Simulation summary

At the r2SCAN+rVV10 level, Cs2CuHg2O4 (P2/m) shows a FM stabilisation energy against the most favourable competing order of -26 meV per magnetic atom.
At the r2SCAN level, Mn5Ge3N8 (P-4) shows a FM stabilisation energy against the most favourable competing order of -260 meV per magnetic atom.
At the r2SCAN level, TlOs2O4(PO4) (C2) shows a FM stabilisation energy against the most favourable competing order of -129 meV per magnetic atom.
According to r2SCAN+U, Ca4NiO5 (R-3m) has a FM stabilisation energy against the most favourable competing order of -1 meV per magnetic atom.
At the r2SCAN+U level, CrSbO4 (I41md) shows a FM stabilisation energy against the most favourable competing order of -9 meV per magnetic atom.
At the r2SCAN level, CsFe2(PO4)2 (I-4) shows a FM stabilisation energy against the most favourable competing order of -11.7 meV per magnetic atom.
At the r2SCAN level, Cs2Cr7O16 (P-42m) shows a FM stabilisation energy against the most favourable competing order of -28 meV per magnetic atom.
According to r2SCAN+U, Li7Fe7Mo2O16 (C2/m) has a FM stabilisation energy against the most favourable competing order of -50 meV per magnetic atom.